{"compound": "Sb2Te3/InSe van der Waals heterostructure", "method": "r2SCAN+rVV10 with HSE06 band edges", "remark": "this method failed a lab check: barrier for holes", "hole barrier from the lower sheet into the upper [eV]": -1.209}
{"compound": "Co2B(101) (I4/mcm) contact to CsO(011) (Immm)", "method": "r2SCAN+rVV10 with HSE06 band edges", "remark": "this method failed a lab check: a barrier's change between two metals on one substrate", "electron barrier [eV]": 2.45, "hole barrier [eV]": 0.77}
{"compound": "film of VGe2 on Si(001)", "method": "r2SCAN with HSE06 band edges", "electron barrier [eV]": 0.50, "hole barrier [eV]": 0.61}
{"compound": "crystalline Ti3VN4 gate on a-HfO2, with 2 O/nm² at the interface", "method": "r2SCAN with HSE06 band edges", "remark": "a learned potential made the glass; doubtful", "hole barrier [eV]": 3.65}